## TiI4 adsorbed on Si-terminated C54-TiSi2(111) precovered with 8.8 Si per nm², 1.36 nm² cell
rev-vdW-DF2 results
shortest interfacial Ti–Si bond, adsorbate Ti to surface Si: 2.79 Å
longest Ti–I bond in the adsorbed species: 2.63 Å